Calculated properties

HgKC3N3S3 (space group P2_1/m), substitutional boron impurity at the carbon site (site 3 of 3), 1 in every 12 substituted
functional: MS1
net spin moment of the cell: 1 μB
largest spin moment on one atom: 0.469 μB

gallium sulfide GaS (space group R-3m), substitutional chromium impurity at the sulfur site, 7.14% Cr doping
functional: optPBE-vdW
net spin moment of the cell: 4.002 μB
largest spin moment on one atom: 3.664 μB

tantalum niobium nitride Ta4Nb3N7 (space group P-6m2), substitutional carbon impurity at the nitrogen site (site 4 of 4), 3.57% C doping
functional: r2SCAN
remark: doubtful
net spin moment of the cell: 0.124 μB
largest spin moment on one atom: 0.007 μB

nickel aluminum oxide NiAl2O4 (space group I4_1/amd), substitutional selenium impurity at the nickel site, 1 in every 4 substituted
functional: HSE03
net spin moment of the cell: 6 μB
largest spin moment on one atom: 1.739 μB

α-BeO, substitutional antimony impurity at the beryllium site, 1 in every 24 substituted
functional: LDA
net spin moment of the cell: 1 μB
largest spin moment on one atom: 0.266 μB

wurtz-stannite MnCu2SiS4, substitutional tellurium impurity at the sulfur site (site 2 of 3), 1 in every 16 substituted
functional: PBEsol
net spin moment of the cell: 20 μB
largest spin moment on one atom: 4.068 μB

KSb4F13 (space group I-4), neutral vacancy on the fluorine sublattice (site 4 of 4), 36-atom host supercell
functional: r2SCAN
net spin moment of the cell: 1 μB
largest spin moment on one atom: 0.160 μB

cubic V2HfO7 (space group Pa-3), substitutional antimony impurity at the hafnium site, 1 in every 4 substituted
functional: rev-vdW-DF2
remark: doubtful
net spin moment of the cell: 0.006 μB
largest spin moment on one atom: 0.001 μB

calcium yttrium silver selenide Ca2YAgSe4 (space group P2/m), substitutional bromine impurity at the selenium site (next to 2 Ag, 3 Ca and 1 Y), 1 in every 16 substituted
functional: HSE06
remark: doubtful
net spin moment of the cell: 0.000 μB
largest spin moment on one atom: 0.000 μB

Al3Ga2PAs4 (space group Imm2), neutral aluminum antisite on the arsenic site (site 2 of 4), 30-atom host supercell
functional: PBEsol
remark: doubtful
net spin moment of the cell: 0.339 μB
largest spin moment on one atom: 0.046 μB

MnCaGe2O7 (space group C2), neutral manganese antisite on the germanium site, 33-atom host supercell
functional: r2SCAN
net spin moment of the cell: 12 μB
largest spin moment on one atom: 2.760 μB

V2SrP4O14 (space group P-1), substitutional antimony impurity at the phosphorus site (site 1 of 2), 1 in every 8 substituted
functional: r2SCAN
net spin moment of the cell: 8 μB
largest spin moment on one atom: 1.861 μB

Zn4SSeTe2 (space group Pmm2), neutral tellurium antisite on the zinc site (next to 2 Se and 2 Te), 32-atom host supercell
functional: MGGAC
net spin moment of the cell: 1.988 μB
largest spin moment on one atom: 0.614 μB

rhombohedral GaLaO3 (space group R-3c), substitutional tantalum impurity at the lanthanum site, 1 in every 8 substituted
functional: r²SCAN+rVV10
net spin moment of the cell: 2 μB

Al2Ga4N5P (space group Cm), neutral vacancy on the nitrogen sublattice (site 3 of 5), 36-atom host supercell
functional: r²SCAN+D4
net spin moment of the cell: 1 μB
largest spin moment on one atom: 0.053 μB

MoO2Cl2, H substituting for O (site 2 of 2) in a sheet, 1 in 8
functional: PBEsol
remark: doubtful: the moment doesn't fit the electron count, so bands are partly filled on this k-mesh
net spin moment of the cell: 0.556 μB
largest spin moment on one atom: 0.126 μB

BaCF (space group C2/m), B substituting for C, 1 in 8
functional: r²SCAN+D4
net spin moment of the cell: 1 μB
largest spin moment on one atom: 0.187 μB

barium copper tungsten oxide Ba2CuWO6 (space group I4/mmm), neutral vacancy on the barium sublattice, 30-atom host supercell
functional: r2SCAN
remark: doubtful: the moment doesn't fit the electron count, so bands are partly filled on this k-mesh
net spin moment of the cell: 4.639 μB
largest spin moment on one atom: 0.912 μB

orthorhombic HfSrO3 (space group Pnma), substitutional calcium impurity at the hafnium site, 1 in every 8 substituted
functional: r2SCAN
net spin moment of the cell: 2 μB
largest spin moment on one atom: 0.215 μB

PtPd6Ag intermetallic (space group Fm-3m), substitutional iron impurity at the palladium site, 1 in every 24 substituted
functional: r2SCAN
remark: doubtful
net spin moment of the cell: 12.31 μB

2H-CrS2, neutral vacancy on the chromium sublattice, 24-atom host supercell
functional: r²SCAN-L
net spin moment of the cell: 3.996 μB
largest spin moment on one atom: 1.730 μB

palmierite-type V2Sr3O8, substitutional phosphorus impurity at the oxygen site (5-fold site), 1 in every 32 substituted
functional: r2SCAN
net spin moment of the cell: 1 μB
largest spin moment on one atom: 0.413 μB

Li2MgRuO4 (space group P2/m), neutral Li interstitial, 32-atom cell
functional: r2SCAN
net spin moment of the cell: 7 μB
largest spin moment on one atom: 1.229 μB

M-YTaO4 (space group C2/c), Ga substituting for Ta, 1 in 4
functional: MS1
net spin moment of the cell: 2 μB
largest spin moment on one atom: 0.628 μB